First-principles data

Formula; Symmetry; Functional; Result
ZrHg3S2Cl6; P2_1/c, #14; r²SCAN+rVV10; "second-order elastic constant C11 38.4 GPa; second-order elastic constant C12 20.3 GPa; second-order elastic constant C13 16.1 GPa; second-order elastic constant C22 39.6 GPa; second-order elastic constant C23 20.0 GPa; second-order elastic constant C33 49.7 GPa"
AgPSe3; C2/m, #12; GW (G0W0@r²SCAN); calculated E_gap 1.58 eV
AuIr(SO4)2; C2/m; DFT-r2SCAN; "d_NN(S–O) 1.46 Å; d_NN(Ir–O) 2.04 Å; d_NN(Au–O) 2.05 Å"
Ni12Sr2Ge7; P-6, #174; DFT-r2SCAN; E_f -0.34 eV per atom
GaNi4Mg3; I4/mmm, #139; DFT-r2SCAN; N(E_F) 0.45 per eV per atom
Al3Pd2Nb; P4/mmm, #123; DFT-r2SCAN; "real part of the dielectric constant at a wavelength of 633 nm -3.5; absorptive part ε_2 of the complex permittivity for 633 nm light 22"
Mo2TiC2; C2/c, #15; DFT-r2SCAN; "intraband plasma frequency 3.72 eV; root mean square (RMS) electron velocity on the Fermi surface 3.83 ×10⁵ m/s; ρ_0 × λ 14.2 ×10⁻¹⁶ Ω m²; min. plasma freq. 3.34 eV; largest principal plasma frequency 4.23 eV; ρλ along the most favorable axis 12.1 ×10⁻¹⁶ Ω m²"
Ta2Se3; C2/m, #12; r²SCAN+rVV10; bulk modulus K 52 GPa
FeMnVTi; P4mm, #99; DFT-r2SCAN; "abs(C_Q) for V 0.688 MHz; position of the highest-frequency peak in the vanadium NQR spectrum 0.147 MHz; main component V_zz of the EFG tensor at Mn 0.47 ×10²¹ V/m²; EFG asymmetry parameter η at the Mn site 0.00; abs(C_Q) for Mn 3.75 MHz; position of the highest-frequency peak in the manganese NQR spectrum 1.13 MHz"
LiIO4; P2_1/c, #14; DFT-r2SCAN; "DOS effective mass m_d* of the conduction band 0.71 m_0; 300 K effective density of conduction-band states N_C 1.5e+19 cm⁻³; splitting between the lowest and second-lowest conduction bands 0.79 eV; m_h 6.5 m_0; m_h* (DOS) 6.6 m_0; valence-band effective DOS at 300 K 4.3e+20 cm⁻³"
AlInO3; R-3, #148; r²SCAN shifted to the HSE06 gap; "photon energy at which the direct absorption coefficient reaches 1 μm⁻¹ 4.54 eV; calculated energy difference ΔE (absorption onset minus band gap) 0.21 eV; photon energy at which the direct absorption coefficient reaches 10 μm⁻¹ 5.25 eV; α_dir(589 nm) 0.00 per μm; ideal solar conversion efficiency of a 0.5 micron thick PV cell without phonon-assisted absorption 0.0 %"
Ta3V2Mo; Cmmm; DFT-r2SCAN; "main component V_zz of the EFG tensor at Mo 1.56 ×10²¹ V/m²; EFG asymmetry parameter η at the Mo site 0.52; abs(C_Q) for Mo 0.828 MHz; position of the highest-frequency peak in the molybdenum NQR spectrum 0.237 MHz"